DFT results

Formula  Symmetry  Case  Functional  Remark  Result
pyrite FeS2  Pa-3  (110) surface, ending in S over Fe2S2, from the bulk band edges  HSE06  -  EA 4.16 eV
Ce2WC2  P42/mnm  (101) surface, ending in Ce over C  r2SCAN  -  electron work function 2.50 eV
uranyl chloride (UO2Cl2)  Pnma, orthorhombic  Ta_U  r2SCAN with HSE06 band edges  further charges may be stable  emission FWHM at 300 K for electron capture in charge state 0 0.59 eV
akimotoite (MgSiO3)  R-3  Mg vacancy  r2SCAN with HSE06 band edges  -  emission FWHM at 300 K for electron capture in charge state -1 0.88 eV
B1 yttrium nitride  -  (110)-oriented surface, half a layer of YN termination above YN, from the bulk band edges  r2SCAN  -  ionization potential (IP) 3.40 eV
β-Ga2O3  C2/m  Hf on Ga's site next to Ti on Ga's site  HSE06  -  ε(2+/1+) − Ev 3.14 eV; Ec − ε(2+/1+) 1.04 eV
YAlS3  Pnma  (121) surface, ending in 3 S over S, from the bulk band edges  r2SCAN  -  EA 4.10 eV
CuMg2InS4  I-42m, tetragonal  -  r2SCAN with HSE06 band edges  -  p-type pinning energy E_pin(p) − E_VBM 0.80 eV; n-type doping limit (E_CBM − EF) 0.38 eV